SevenNet-l3i5 (machine-learned potential) gives Zr4Ti2BSb2 (space group #38) ((100)-plane biaxial strain: +2%) a strain energy E_s of 5.363 meV/atom and a mean in-plane stress σ_∥ (positive = tensile) of 2.257 GPa.
PET-OMat-S (machine-learned potential) gives TiCr2AlC2 (chromium titanium aluminium carbide) (space group #194) (sheared by +2.25% between the [11-20] and [0001] axes) a strain energy E_s of 2.204 meV/atom and a stress in shear of 2.879 GPa.
MACE-MPA-0 (machine-learned potential) predicts that Ru4Si3Ge (space group R3) (+2.4% uniaxial strain along [1-100], other dimensions held) has a strain energy E_s of 7.786 meV/atom and an applied uniaxial stress (σ > 0 for tension) of 7.284 GPa.
DFT-LDA gives gray As (space group R-3m) (+2.4% biaxial strain in the (0001) plane, other dimensions held) a strain energy E_s of 14.37 meV/atom and a mean in-plane stress σ_∥ (positive = tensile) of 4.513 GPa.